anatase TiO<sub>2</sub> [I4<sub>1</sub>/amd, No. 141], point defect Al<sub>Ti</sub>, overall spin moment 2 μB when the defect charge is +1, 1 μB when it is 0 | HSE06 + one-dimensional multiphonon theory (remark: the same atoms are lower as another defect; the host also self-traps holes; from an extrapolated curve; such values missed their lab check badly, and real capture can be far faster) | direct multiphonon hole capture cross-section at 300 K, charge state 0 4.3e-15 cm² | direct multiphonon hole capture cross-section at 150 K, charge state 0 4.8e-15 cm² | direct multiphonon hole capture cross-section at 450 K, charge state 0 4.1e-15 cm² | hole capture coefficient C<sub>p</sub> at 300 K by direct multiphonon capture, initial charge state 0 4.1e-08 cm³/s | E<sub>a</sub>(σ<sub>p</sub>) near 300 K, q = 0 before capture 0.00 eV
β-Si<sub>3</sub>N<sub>4</sub>, Mg<sub>Si</sub>-Ti<sub>Si</sub>, overall spin moment 1 μB when the defect charge is +1, 0 μB when it is 0 | DFT-HSE06 (remark: such energies were too low in their lab check) | vertical emission energy for radiative electron capture at charge state +1 4.77 eV | vertical valence-band-to-defect transition energy, initial charge +1 1.00 eV
ZB ZnS(110) at a coverage of 1 H<sub>2</sub>S per top-layer Zn (2/3 as H<sub>2</sub>S*, 1/3 as SH* + H*), band of the Zn-S stretch of SH bonded to Hf and Zn (mixed with the antisymmetric Hf-Cl stretch of Cl bonded to Hf; 2 modes per cell) at the reacting site after the step S-H* + HfCl4 → S-HfCl3* + HCl, 1.2 nm² supercell | r²SCAN+rVV10 (remark: the product may have lower forms) | lowest harmonic normal-mode frequency within the band 302 cm⁻¹ | harmonic wavenumber of the highest mode in the band 334 cm⁻¹
(001)-oriented polar orthorhombic HfO<sub>2</sub> (space group Pca2_1) between short-circuited titanium-terminated TiN(111) electrodes, 8 cation planes thick, rock-salt TiN strained to fit the film, abrupt single-domain model, polarization counted from cubic fluorite, with 1/2 O removed and 1/2 F added for each outermost cation at its top interface, at the bottom electrode | spin-polarized r²SCAN+rVV10 on geometries relaxed without spin (remark: the same calculation in r2SCAN+rVV10 missed its lab check; includes any change in the interface's bonding) | change in electron Schottky barrier height on polarization reversal (P away from minus toward the electrode) -0.21 eV
Si self-diffusion along the Σ5 (001) twist grain boundary in diamond-cubic Si, q = 0 | DFT-PBEsol (remark: not checked against measurements) | V_Si migration barrier along [310] 1.55 eV | V_Si migration barrier along [-130] 1.55 eV | diffusion barrier of the Si self-interstitial along [310] 0.86 eV | diffusion barrier of the Si self-interstitial along [-130] 0.93 eV
rhombohedral Bi<sub>2</sub>Te<sub>3</sub>, point defect Ba<sub>Bi</sub> | DFT-HSE06 (remark: spin-orbit coupling matters here, and is left out; a charge may not be stable; this method missed its lab check) | trap level E<sub>t</sub> − E<sub>v</sub> (+/−) 0.03 eV | trap depth E<sub>c</sub> − E<sub>t</sub> (+/−) 0.83 eV
Si-O bond breaking by acid hydrolysis (H<sub>3</sub>O⁺, aqueous) in the Si(OH)<sub>2</sub>F-OSi(OH)<sub>3</sub> cluster model of SiO<sub>2</sub>, 1 extra explicit H2O, etchant concentration 1 mol/L, stepwise via adduct | B3LYP-D4/C-PCM (remark: this method missed its lab check; with so few waters the barrier may be far off) | ΔG(lower → upper point) at T = 25 °C using the barrier-determining pair from ωB97M-V 97.6 kJ/mol
monoclinic HfO<sub>2</sub>, Ba<sub>Hf</sub>-F<sub>O</sub>, O site with Hf coordination number 3 and average bond distance 2.08 Å, supercell moment 1 μB for charge -2, 0 μB for charge -3 | HSE06 + one-dimensional multiphonon theory (remark: it has rearranged away from the named sites; one charge is never the lowest (negative U); such values missed their lab check badly, and real capture can be far faster) | electron trapping cross-section at 300 K, direct multiphonon mechanism, trap charge -2 before capture 3.1e-20 cm² | electron trapping cross-section at 150 K, direct multiphonon mechanism, trap charge -2 before capture 3.1e-22 cm² | electron trapping cross-section at 450 K, direct multiphonon mechanism, trap charge -2 before capture 2.8e-19 cm² | electron capture coefficient C<sub>n</sub> at 300 K by direct multiphonon capture, initial charge state -2 2.9e-13 cm³/s | thermal activation energy of σ<sub>n</sub> near 300 K, electron capture at q = -2 0.16 eV
Ir [Fm-3m, No. 225], Cd diffusion via vacancies, substitutional on the Ir site, paired with V_Ir | DFT-r2SCAN | cadmium Bader net charge in the minimum-energy state 0.60 e | local magnetic moment on Cd in the most stable configuration 0 μB | ΔV<sub>rel</sub> (ground state) -1.0 Å3 | shortest Cd-Ir distance in the lowest-energy state 2.71 angstrom
polar orthorhombic (Pca21) Hf0.5Zr0.5O2 with Y on 6.25% of the cation sites and Ta on 6.25% of the cation sites, clamped to the polar phase's (001) plane at -2% biaxial strain, in its own lowest orientation, one quasi-random Hf14Zr14Y2Ta2O64 cell | HSE06 on r²SCAN+rVV10 geometries (remark: not checked against measurements) | energy relative to the polar orthorhombic Pca2_1 film -26.5 meV per formula unit
the gas-phase dissociation TeMe(NiPr2) → TeMe + NiPr2 | CCSD(T)//ωB97X-D3(BJ) (remark: not checked against measurements) | BDE at 0 K 1.72 eV
an α-In2Se3-type monolayer of In2S2Se (S-In-S-In-Se from the bottom), the polar form is the one with its fourfold metal below, in a form with the polarity reversed, on its own relaxed lattice | DFT (LDA) (remark: not checked against measurements) | relative energy with respect to the polar structure -1.12 meV per 5-atom cell
a-GaZnO (Ga:Zn = 2:1), O atom (bonded to 3 Ga; 2.71 Å from the defect) at an O vacancy with one H 2.2 Å away (charge -1; as H on metal; the missing O was bonded to 2 Ga and 1 Zn; the metals nearest to the vacant site are Ga at 1.2 Å, Zn at 1.9 Å, Ga at 2.4 Å, Ga at 2.7 Å and Zn at 3.1 Å) | LAK on r²SCAN geometries (remark: such values missed their lab check; a learned potential made the glass; metals trap two of the electrons) | ¹⁷O quadrupolar coupling constant C_Q 6.14 MHz
Be/Ge co-doped rocksalt AlN with 12.5% Be and 12.5% Ge on the cation sites, cell and ions relaxed to zero stress, single Al<sub>36</sub>Be<sub>6</sub>Ge<sub>6</sub>N<sub>48</sub> SQS cell | DFT (LDA) (remark: the same calculation in r2SCAN+rVV10 missed its lab check) | ΔE relative to wurtzite 331.5 meV per formula unit
CO/PtSi(011) (b < a < c setting, Si-terminated) with 15.8 Si/nm² preadsorbed, 1.58 nm² surface supercell | rev-vdW-DF2 (remark: this method missed its lab check on clean surfaces; the surface itself rearranges; the search may have missed a lower arrangement of the layer) | adsorption energy E<sub>ads</sub> (negative = bound) -0.89 eV | adsorption energy relative to that on the clean surface (positive = destabilized) -0.24 eV
shorted metal-ferroelectric-metal structure of Pca2_1 Hf<sub>0.5</sub>Zr<sub>0.5</sub>O<sub>2</sub>(001) with Mo(110) as top and bottom electrodes, film of 8 cation layers, cation-ordered alloy, lattice-matched bcc Mo, sharp interfaces and one domain, cubic fluorite as the P = 0 reference, first metal plane of the top electrode made of Ti, P down, away from the top interface | r²SCAN+rVV10 (remark: not checked against measurements) | top-interface electron barrier change from the unmodified interface -0.51 eV
amorphous SiO<sub>2</sub> with free OH (rearranged, 0.7 HF adsorbed per nm²), surface unit cell of 1.45 nm² | r²SCAN+rVV10 (remark: a rebuilt layer, which a real surface needn't reach; one patch of a glass that a learned potential made) | pre-modification mean Bader charge of surface Si that becomes bonded to 1 added F 3.35 e | post-modification mean Bader charge of surface Si bound to 1 added F 3.36 e | average initial length of the Si–O back bonds left unbroken by the modification, for surface Si atoms that bond to 1 added F 1.624 angstrom | ⟨d(Si–O)⟩ of the intact back bonds after modification for surface Si bonded to 1 of the added F atoms 1.616 angstrom
amorphous Si<sub>2</sub>N<sub>2</sub>O surface with 1.7 NH<sub>2</sub>/nm², 3.4 OH/nm² and 3.4 NH/nm², etch step (*NH)(*O)SiF2 + HCl(g) → (*NH)SiClF2 + *OH (HCl breaking the Si-O back bond; once the site has reacted with 1 HF), Si centre, initial d(Si–F) = 1.58, 1.60 Å, d(Si–O) = 1.62 Å, d(Si–N) = 1.68 Å, breaking the bond initially 1.62 Å long, 1.18 nm² cell | r²SCAN+rVV10 (remark: one patch of a glass that a learned potential made; one site of one small amorphous model; the saddle covers only a later part of the step; the surface is metastable, as it has a lower form) | zero-point correction to the barrier measured from the separated reactants 0.00 eV
reaction Rh(EtCp)(chd)* → Rh(chd)* + (EtCp)* on Rh(111) precovered with 1.3 (EtCp) per nm², 1.57 nm² cell, chd: 1,3-cyclohexadiene | harmonic transition-state theory on RPBE//rev-vdW-DF2 (remark: the path may rise further; only an estimate, as no saddle converged; may be too fast, as any rise to the separated fragments isn't counted; the reactant is unbound in this method, so this means little) | log10(k<sub>1</sub>/s⁻¹), forward step, T = 200 °C 4.0 | log10(k<sub>1</sub>/s⁻¹), forward step, T = 300 °C 5.4 | log10(k<sub>1</sub>/s⁻¹), forward step, T = 400 °C 6.4
4H-SiC [P63mc], F on C's site next to Ge on Si's site, 4H polytype, charge -1, on the C site with 4 Si at 1.88 to 1.90 Å and the Si site with 4 C at 1.88 to 1.89 Å, atom: Ge with 3 C at 1.95 to 2.06 Å and 1 F at 2.48 Å, part of the defect | HSE06 ΔSCF on r²SCAN geometries (remark: such values missed their lab check) | ΔE<sub>B</sub>(Ge 2p) relative to Ge_Si (q = 0) -0.89 eV
heavily Bi-doped Si<sub>3</sub>Ge (P-4m2) with 0.521% substitution on the Si sublattice (1.9×10²⁰ cm⁻³), ordered alloy, periodic neutral dopants, site beside 2 Si and 2 Ge, undoped r2SCAN lattice, site symmetry mm2, no SOC | DFT-r2SCAN (remark: not checked against measurements; another form is close in energy, and other methods may prefer it) | v<sub>doped</sub>/v<sub>undoped</sub> (band velocity at the Fermi surface, supercell folding corrected) 0.96 | spectral weight retained by the unfolded band at E<sub>F</sub> 94 % | bismuth admixture in the band at the Fermi energy 2.3 % | site-projected band weight at the Fermi surface (replaced atom, before doping) 0.4 %
a-InZnO (In:Zn = 1:5), Zn atom (bonded to 4 O; 2.84 Å from the defect) at interstitial H (charge -1; as a hydroxyl; nearest metals Zn at 2.3 Å, Zn at 2.5 Å, Zn at 2.5 Å, Zn at 2.5 Å and In at 2.8 Å) | DFT-r2SCAN (remark: such values missed their lab check; a learned potential made the glass; it may ionize in a larger cell; metals trap two of the electrons, and in HSE06 such forms are almost never as stable as charge +1; includes a lasting rearrangement of the glass) | electric quadrupole interaction constant C_Q(⁶⁷Zn) 24.4 MHz | quadrupolar asymmetry parameter η<sub>Q</sub> 0.84
clean InP(110), reaction Sb(CH3)3(g) → Sb(CH3)2* + CH3* (dissociative adsorption; Sb(CH3)2 goes to the P atom and CH3 to the In atom) at two bonded surface atoms (bare In and bare P), 1.47 nm² cell | transition-state theory on RPBE//r²SCAN+rVV10 (remark: r2SCAN+rVV10 missed its lab check on barriers; a higher saddle may lie on the way) | log10 of the barrier-crossing rate in s⁻¹ per vacant site from the gas phase at 400 °C and 1 Torr -12.0 | log10 of the barrier-crossing rate in s⁻¹ per vacant site from the gas phase at 550 °C and 1 Torr -9.6 | log10 of the barrier-crossing rate in s⁻¹ per vacant site from the gas phase at 700 °C and 1 Torr -8.0 | log10 k for the surface reaction of the adsorbed reactant (k in s⁻¹, 400 °C) -1.4
a-InGaZnO (In:Ga:Zn = 1:2:1), O atom (of a hydroxyl; neighbours Ga at 1.87 Å (which has 4 O), Zn at 2.28 Å (3 O), In at 2.41 Å (6 O); H at 0.973 Å; 0.97 Å from the defect) at interstitial H (charge -1; as a hydroxyl; nearest metals Zn at 2.2 Å, Ga at 2.2 Å, In at 2.7 Å, Zn at 2.8 Å and Ga at 3.1 Å) | DFT-r2SCAN (remark: not checked against measurements; a learned potential made the glass; metals trap two of the electrons, and in HSE06 such forms are almost never as stable as charge +1; without the cell's charged background, about 0.2 eV higher per unit of positive charge; with the core hole its sign may differ) | initial-state O 1s core-level shift (CLS) from the mean O binding energy in the defect-free film 0.75 eV | initial-state ΔBE(O 1s) vs. the same atom without the defect 0.34 eV
a-GaZnO (Ga:Zn = 1:1), Zn atom (bonded to 4 O; 3.23 Å from the defect) at interstitial H (charge +1; as a hydroxyl; nearest metals Ga at 2.4 Å, Zn at 2.6 Å, Zn at 2.9 Å, Ga at 3.2 Å and Zn at 3.2 Å) | DFT-r2SCAN (remark: such values missed their lab check; a learned potential made the glass; includes a lasting rearrangement of the glass) | electric quadrupole interaction constant C_Q(⁶⁷Zn) -26.4 MHz | quadrupolar asymmetry parameter η<sub>Q</sub> 0.81
SiHCl<sub>3</sub>* on N(CH<sub>3</sub>)<sub>2</sub>-precovered Si-terminated t-MoSi<sub>2</sub>(112) (4.0 N(CH<sub>3</sub>)<sub>2</sub> per nm²), 1.24 nm² surface supercell | rev-vdW-DF2 (remark: this method missed its lab check on clean surfaces) | adsorption energy E<sub>ads</sub> (negative = bound) -0.31 eV | adsorption energy relative to that on the clean surface (positive = destabilized) 0.09 eV
Pt4 cluster adsorbed on clean RuAl(110), minimum-energy piled-up or vertical arrangement | DFT-PBEsol | smallest Pt-Pt separation within the cluster 2.51 angstrom | distance to the nearest surface Al atom 2.41 angstrom | q<sub>B</sub>(cluster) -2.13 e | total Hirshfeld spin moment of the cluster 0.0 μB | metal–support adhesion energy of the whole cluster, with the free cluster held in its adsorbed shape (positive if bound) 12.96 eV
α-Al<sub>2</sub>O<sub>3</sub> (0001) (hydroxylated, bridging OH: 15.3 nm⁻²), Ta atom (bonded to 5 O, and to O of the surface) of intact adsorbed Ta(OEt)5, adsorbate coverage of 0.73 per nm² | r²SCAN on r²SCAN+rVV10 geometries | net Bader charge of the tantalum atom in the ground state 2.94 e | atoms-in-molecules (AIM) charge on Ta with the core vacancy present and its charge counted 2.78 e | ΔN<sub>Bader</sub> of the adsorbate (core-hole state minus ground state, overestimates charge transfer) 0.21
CH3O adsorbed on Al-terminated NiAl(100) | optB88-vdW//rev-vdW-DF2 (remark: the same calculation in rev-vdW-DF2 missed its lab check) | formation energy w.r.t. CH<sub>4</sub>(g) + H<sub>2</sub>O(g) + H<sub>2</sub>(g) -0.98 eV
bare Au(111), ordered monolayer of the amine C8H19N (R-NH2 → RNH2*, R = octyl), 5.49 molecules per nm², 2 per cell | r²SCAN+rVV10 on rev-vdW-DF2 geometries (remark: not checked against measurements; without the herringbone reconstruction; not every molecule is bonded to the surface) | reaction energy per molecule relative to the uncoated surface and gas-phase molecules (negative = favorable) -1.29 eV
wurtzite GaN, Li<sub>Ga</sub>-Be<sub>i</sub>, q = +1, S = 1/2, approximate Cs symmetry | DD-PBE0 on HSE06 geometries | total beryllium spin population 0.00 electrons | total gallium spin population -0.01 electrons | total lithium spin population 0.03 electrons | total nitrogen spin population 0.98 electrons
ordered GeSe<sub>0.25</sub>S<sub>0.75</sub> [P-1, No. 2], point defect F<sub>i</sub>, chemically ordered alloy | r²SCAN+rVV10 | nearest-neighbor F-Ge distance (charge state +1) 1.77 angstrom | nearest-neighbor F-Ge distance (charge state -1) 2.07 angstrom